1. HfZrO4 (Pc), Al on Zr's site next to Ti on Hf's site, polar orthorhombic phase, Hf and Zr in alternate (001) planes, charge -2, spin 1/2, about C1 symmetry, nucleus: Al with 6 O at 1.91 to 2.12 Å, part of the defect, 4.11 Å from the atom with the most spin: PBEsol on HSE06 geometries (remark: the isotropic part lacks core polarization) a_iso(²⁷Al) 0.77 MHz, axial part b of the aluminum-27 hyperfine interaction (A∥ = A_iso + 2b) 0.26 MHz
2. monoclinic HfO₂, W_Hf–Si_Hf complex, charge -2, spin 1, about C1 symmetry, nucleus: O with 1 Si at 1.67 Å, 1 Hf at 2.15 Å and 1 W at 2.15 Å, 2.15 Å from the atom with the most spin: HSE06 (remark: may be spin-contaminated) ¹⁷O isotropic hyperfine coupling constant 27.6 MHz, ¹⁷O dipolar hyperfine coupling T (A∥ = a_iso + 2T) 5.61 MHz, ¹⁷O quadrupole coupling constant -3.64 MHz, EFG asymmetry parameter η 0.86, site spin magnetisation (Voronoi-cell integration) 0.022 electrons, spin-up minus spin-down s occupation in the atom's PAW sphere -0.007 electrons